formula  symmetry  case  experiment  functional  remark  result
ordered NiGe0.25Si0.75  R3, rhombohedral  antimony dopant on a germanium site (Sb_Ge), 1 out of 4  -  r²SCAN  -  substitution energy 1.65 eV
Ti6AgAu  Fm-3m, cubic  neutral missing silver atom (v_Ag), 32-atom supercell, referenced to the pure elements  -  PBE  -  E_f 2.33 eV
YNbO4  P2_1, monoclinic  (100) facet, 15.3 Å thin film  -  PBE  -  VBM depth below vacuum 6.94 eV
VW2NbS8  Pmm2  -  -  r²SCAN+D3(BJ)-ATM  -  DOS near E_F (about ±0.4 eV) 0.162 states/eV per atom; near-E_F spin polarization -33.96 %; largest atomic spin magnetic moment 1.101 μ_B
NbSeBr  F-43m, cubic  (001) facet, 10.3 Å thin film  -  PET-OMat-S (machine-learned potential)  -  surface energy 0.14 J m⁻²
KCoMnAs2  I-4m2, tetragonal  -  -  PW91  doubtful  magnetic moment 0.29 μ_B/atom
TaMoC2  P-6m2, hexagonal  -  -  PET-OMAD-S (machine-learned potential)  -  single-crystal elastic constant C44 158.4 GPa; Hill-averaged Poisson ratio 0.258
MnP-type ZrTe  -  -  -  WC  -  DOS near E_F (about ±0.2 eV) 0.409 states/eV per atom
Au  Fm-3m  -  plasma energy = 8.83 eV (optical constants)  WC  -  DOS near E_F (about ±0.4 eV) 0.311 states/eV per atom; isotropically averaged Drude plasma energy 9.016 eV; direction-averaged ρλ 8.437 10⁻¹⁶ Ω m²
HfC  -  (001) slab, slab thickness of about 12 Å  -  r²SCAN  -  WF 4.18 eV
SnPtS2Se2  C2/m, monoclinic  two-dimensional structure, 1L  -  PBE  -  electron affinity 4.67 eV
Mg2CdSe2S  Cmc2_1, orthorhombic  arsenic dopant on a selenium site (As_Se), 8.33% As doping  -  r²SCAN+rVV10  -  total magnetization of the cell 1 μ_B; largest atomic spin magnetic moment 0.326 μ_B